{"formula": "AuIn₂", "sg": "Fm-3m", "case": "uniaxial strain ε = +0.8% along [111]", "xc": "HISS", "DOS near EF (about ±0.2 eV) [states/eV per atom]": 0.290, "average Fermi velocity [10⁵ m/s]": 14.20, "elastic strain energy [meV/atom]": 0.556, "uniaxial stress (tension positive) [GPa]": 0.786}
{"formula": "PtCu₂Al", "sg": "P2/m", "xc": "HSE", "DOS near EF (about ±0.2 eV) [states/eV per atom]": 0.234, "average Fermi velocity [10⁵ m/s]": 8.687}
{"formula": "Y₃Ru₂Ni", "sg": "P4/mmm", "case": "biaxially strained by +1% in the (110) plane", "xc": "DFT-LDA", "DOS near EF (about ±0.2 eV) [states/eV per atom]": 0.423, "elastic strain energy [meV/atom]": 2.058, "mean biaxial stress (tension positive) [GPa]": 1.798}
{"formula": "TiIrPtFe", "sg": "Pmmm", "xc": "LAK", "remark": "doubtful", "DOS near EF (about ±0.2 eV) [states/eV per atom]": 0.493, "average Fermi velocity [10⁵ m/s]": 4.348, "spin polarisation of the electronic states near the Fermi level [%]": -73.73, "largest atomic spin magnetic moment [μ_B]": 3.113}